{"formula": "gas-phase dissociative electron attachment e⁻ + TiCl2(NMe2) → TiCl2 + NMe2⁻", "xc": "PBE0-D3(BJ)//ωB97X-D3(BJ)", "remark": "not checked against measurements", "minimum energy thermochemically required for the reaction at 0 K [eV]": 2.99}
{"formula": "the gas-phase dissociative electron attachment e⁻ + SiMe2F(NHSiMe3) → SiMe2(NHSiMe3)⁻ + F", "xc": "PBE0-D3(BJ)//ωB97X-D3(BJ)", "remark": "not checked against measurements", "minimum energy thermochemically required for the reaction at 0 K [eV]": 5.81}
{"formula": "free-electron attachment to gas-phase Se(SH) producing the atomic selenium anion and neutral SH", "xc": "r2SCAN-D4//ωB97X-D3(BJ)", "remark": "not checked against measurements", "minimum energy thermochemically required for the reaction at 0 K [eV]": 0.80}
{"formula": "the gas-phase dissociative electron attachment e⁻ + TiCl2(NH2) → TiCl2 + NH2⁻", "xc": "ωB97M-V//ωB97X-D3(BJ)", "remark": "not checked against measurements", "minimum energy thermochemically required for the reaction at 0 K [eV]": 3.12}
{"formula": "gas-phase dissociative ionization e⁻ + Ru(cod)(CO) → Ru(CO) + cod⁺ + 2 e⁻", "case": "cod: 1,5-cyclooctadiene", "xc": "ωB97M-V//ωB97X-D3(BJ)", "remark": "not checked against measurements", "minimum energy thermochemically required for the reaction at 0 K [eV]": 11.02}
{"formula": "the gas-phase ion-pair formation e⁻ + SiBr2I → SiBrI⁺ + Br⁻ + e⁻", "xc": "CCSD(T)//ωB97X-D3(BJ)", "remark": "not checked against measurements", "minimum energy thermochemically required for the reaction at 0 K [eV]": 7.84}
{"formula": "the gas-phase ion-pair formation e⁻ + Ta(SH)4 → Ta(SH)3⁺ + SH⁻ + e⁻", "xc": "ωB97M-V//ωB97X-D3(BJ)", "remark": "not checked against measurements", "minimum energy thermochemically required for the reaction at 0 K [eV]": 8.53}
{"formula": "gas-phase ion-pair dissociation e⁻ + IrH2Cl2 → IrH2Cl⁺ + Cl⁻ + e⁻", "xc": "CCSD(T)//ωB97X-D3(BJ)", "remark": "not checked against measurements", "minimum energy thermochemically required for the reaction at 0 K [eV]": 8.94}
{"formula": "the gas-phase dissociative ionization e⁻ + GeH(OH)2 → Ge(OH)2 + H⁺ + 2 e⁻", "xc": "CCSD(T)//ωB97X-D3(BJ)", "remark": "not checked against measurements", "minimum energy thermochemically required for the reaction at 0 K [eV]": 14.66}
{"formula": "gas-phase ion-pair formation e⁻ + GaHEt → GaEt⁺ + H⁻ + e⁻", "xc": "r2SCAN-D4//ωB97X-D3(BJ)", "remark": "not checked against measurements", "minimum energy thermochemically required for the reaction at 0 K [eV]": 8.39}
{"formula": "gas-phase ion-pair process e + SF4Cl → SF3Cl⁺ + F⁻ + e with the cation as an ion–neutral complex", "xc": "CCSD(T)//ωB97X-D3(BJ)", "remark": "not checked against measurements", "minimum energy thermochemically required for the reaction at 0 K [eV]": 8.78}
{"formula": "gas-phase DEA reaction e⁻ + PtCl → Pt⁻ + Cl", "xc": "CCSD(T)//ωB97X-D3(BJ)", "remark": "not checked against measurements", "minimum energy thermochemically required for the reaction at 0 K [eV]": 1.13}